With SCAN, we obtain for Li incorporated on the Zn sublattice in Ge1 H6 Zn1 [No. 148] (sublattice concentration 1/4) a near-Fermi-level density of states (DOS, window half-width ≈ 0.4 eV) of 0.107 states/eV per atom. With vdW-DF2, we obtain for Cu1 Ru3 Ta2 Ti2(112̄0) surface [No. 160] (t_film = 10.9 Å) a work function φ of 4.7 eV. Calculations on Al1 Cu10 Ga2 Zn3 [No. 38] with DFT (PBEsol) (remark: doubtful: the cell and its end members may not have kept one structure) yield an enthalpy of mixing ΔH_mix from the I4/mmm end members Cu₅Zn₂Ga and Cu₅Al₂Ga of -1.931 meV atom⁻¹. Calculations on Ag1 In4 La5 [No. 123] with BEEF-vdW (remark: doubtful: it includes the strain energy of another functional's geometry) yield a formation energy from the elements of -0.5 eV/atom. Calculations on N incorporated on the S sublattice in ordered Hf₂Se₀.₅S₀.₅ [No. 187] (sublattice concentration 1/4) with DFT (PBEsol) yield a substitutional energy of 1.0 eV. With r2SCAN meta-GGA, we obtain for Co5 Mn6 Pt1(001) surface [No. 71] (t_film = 6.1 Å) a theoretical band gap of 0.0 eV. With DFT (PBEsol), we obtain for Au3 Co2 Ti3(101̄0) surface [No. 189] (t_film = 11.8 Å) a work function φ of 4.1 eV. Calculations on the (110) surface of Sr3NiAu [C2/m] (12.0 Å film) with r2SCAN meta-GGA yield a γ_surf of 0.7 J/m^2. Calculations on As6 Bi2 Sn3 [No. 8] with HSE06 hybrid DFT yield a near-Fermi-level density of states (DOS, window half-width ≈ 0.4 eV) of 0.219 states/eV per atom. Calculations on Co substituting for Cu (next to 8 In and 2 Ni) in NiAgCu2In8 [C222] (1 in 6) with r2SCAN meta-GGA yield a near-Fermi-level density of states (DOS, window half-width ≈ 0.4 eV) of 0.403 states/eV per atom. With SG4, we obtain for Si incorporated on the Ga sublattice (site 1 of 5) in Ga5 In1 P1 Sb5 [No. 156] (sublattice concentration 1/20) (remark: doubtful: it includes the strain energy of another functional's geometry) a substitutional energy of 1.0 eV. With r2SCAN meta-GGA, we obtain for ordered CdS₀.₅Se₀.₅(100) surface [No. 59] (t_film = 5.8 Å) a γ_surf of 0.8 J/m^2.